First-principles data

- ordered CaRh₂In₀.₅Ga₁.₅ (C222), Ba_Ca defect, 1 of 6 replaced: HSE06 average DOS within approximately ±0.4 eV of the Fermi level 0.333 states/eV per atom
- Y3IrPdAgIn3 (P3): HSE06 average DOS within approximately ±0.4 eV of the Fermi level 0.410 states/eV per atom
- Co3Cu3Al8 (P-1): LDA average DOS within approximately ±0.4 eV of the Fermi level 0.372 states/eV per atom
- TaWSe₄ (P6̄m2), neutral Se_W defect, 24-atom supercell: rev-vdW-DF2 average DOS within approximately ±0.4 eV of the Fermi level 0.539 states/eV per atom
- La3SnO3 (P-1), As substituting for O (site 3 of 3), 1 in 12: HSE06 average DOS within approximately ±0.4 eV of the Fermi level 0.152 states/eV per atom
- V3Cr2Al2 (R-3m), neutral Al-on-V antisite (next to 6 Al, 4 Cr and 4 V), 28-atom cell: rVV10 average DOS within approximately ±0.4 eV of the Fermi level 0.903 states/eV per atom, near-E_F spin polarization 2.09 %, total magnetization of the cell 5.411 Bohr magnetons, highest spin magnetic moment among all atomic sites 1.081 Bohr magnetons
- IrCoCu₂Al₆ (P3m1), neutral Co_Al defect (next to 6 Al, 3 Co and 3 Cu), 40-atom supercell: r²SCAN average DOS within approximately ±0.4 eV of the Fermi level 0.290 states/eV per atom, near-E_F spin polarization -7.17 %, highest spin magnetic moment among all atomic sites 1.991 Bohr magnetons
- Pd₅Cu₂Sb (C2/m): r²SCAN average DOS within approximately ±0.4 eV of the Fermi level 0.392 states/eV per atom
- Ca₂PdCuAl₄ (Amm2), neutral V_Ca defect (next to 10 Al and 3 Pd), 32-atom supercell: r²SCAN+D3(BJ)-ATM average DOS within approximately ±0.4 eV of the Fermi level 0.377 states/eV per atom
- HfTi5Ga6 (Immm): HSE06 average DOS within approximately ±0.4 eV of the Fermi level 0.474 states/eV per atom
- ordered Hf₀.₅Zr₂Ti₀.₅Si₂ (P4/m), neutral Bᵢ defect, 30-atom supercell: PBEsol average DOS within approximately ±0.4 eV of the Fermi level 0.652 states/eV per atom
- ordered Ba₀.₅Ca₀.₅ZnSn (Cm): PBEsol average DOS within approximately ±0.4 eV of the Fermi level 0.281 states/eV per atom
- TiPd₄Ni₃Ge₄ (P4̄2m): r²SCAN average DOS within approximately ±0.4 eV of the Fermi level 0.652 states/eV per atom, near-E_F spin polarization 1.89 %, highest spin magnetic moment among all atomic sites 0.416 Bohr magnetons
- TiAu4Zn3 (P4/mmm), Cd substituting for Au, 1 in 16: r²SCAN average DOS within approximately ±0.4 eV of the Fermi level 0.485 states/eV per atom
- RhCu₃ (I4/mmm): HSE06 average DOS within approximately ±0.4 eV of the Fermi level 0.406 states/eV per atom
- V₃C (Pmmn), neutral Cᵢ defect, 32-atom supercell: r²SCAN average DOS within approximately ±0.4 eV of the Fermi level 0.565 states/eV per atom
- Ca2Pd3Ga (R-3m), neutral Ga vacancy, 24-atom cell: HSE06 average DOS within approximately ±0.4 eV of the Fermi level 0.298 states/eV per atom
- Cu₂GeTe₃ (Cm), B_Ge defect, 1 of 5 replaced: r²SCAN average DOS within approximately ±0.4 eV of the Fermi level 0.239 states/eV per atom
- HfNb₂VN₄ (P3m1), neutral Nᵢ defect, 32-atom supercell: PBEsol average DOS within approximately ±0.4 eV of the Fermi level 0.329 states/eV per atom
- AlB2-type MnB₂ (P6/mmm), Ge_Mn defect, 1 of 8 replaced: r²SCAN+rVV10 (remark: not the ground state) average DOS within approximately ±0.4 eV of the Fermi level 0.357 states/eV per atom, near-E_F spin polarization 48.77 %, total magnetization of the cell 22.89 Bohr magnetons, highest spin magnetic moment among all atomic sites 3.499 Bohr magnetons
- Ni13Al3 (Amm2), Pb substituting for Al (next to 2 Al and 10 Ni), 1 in 6: PBEsol average DOS within approximately ±0.4 eV of the Fermi level 1.472 states/eV per atom, near-E_F spin polarization -12.84 %, highest spin magnetic moment among all atomic sites 0.180 Bohr magnetons
- Fe3Co8Ga5 (R-3m), neutral Ga-on-Fe antisite (site 1 of 2), 48-atom cell: r²SCAN+rVV10 average DOS within approximately ±0.4 eV of the Fermi level 0.525 states/eV per atom, near-E_F spin polarization -18.77 %, total magnetization of the cell 45.28 Bohr magnetons, highest spin magnetic moment among all atomic sites 2.996 Bohr magnetons
- Y2Nb16C9 (C2/m), close pair: r²SCAN+SOC average DOS within approximately ±0.4 eV of the Fermi level 0.507 states/eV per atom
- Sc₃Ir₃Ge₂Si (P31m), neutral V_Ir defect, 27-atom supercell: HSE06 average DOS within approximately ±0.4 eV of the Fermi level 0.302 states/eV per atom
- Cu₂SnTe₃ (Cm), Si_Cu defect, 1 of 10 replaced: r²SCAN+SOC average DOS within approximately ±0.4 eV of the Fermi level 0.346 states/eV per atom
- Hf₆NbC₄N₃ (Cm): v2-sregTM average DOS within approximately ±0.4 eV of the Fermi level 0.211 states/eV per atom
- YAlGe (I4/mmm), La_Y defect, 1 of 10 replaced: rev-vdW-DF2 average DOS within approximately ±0.4 eV of the Fermi level 0.438 states/eV per atom
- V₂Ir₃Zn (P4/mmm): r²SCAN average DOS within approximately ±0.4 eV of the Fermi level 0.806 states/eV per atom
- Ba₂YAg₃Bi₄ (P4̄m2): r²SCAN+D3(BJ) average DOS within approximately ±0.4 eV of the Fermi level 0.408 states/eV per atom
- MoPt₂Cu (P4/mmm): rVV10 average DOS within approximately ±0.4 eV of the Fermi level 0.599 states/eV per atom
- CrIr2Ru3 (Amm2): r²SCAN average DOS within approximately ±0.4 eV of the Fermi level 0.818 states/eV per atom, enthalpy of mixing ΔH_mix from the Amm2 end members CrRu₅ and CrIr₅ -68.29 meV per atom
- MgCu₂Zn₄ (I4/mmm): LDA average DOS within approximately ±0.4 eV of the Fermi level 0.295 states/eV per atom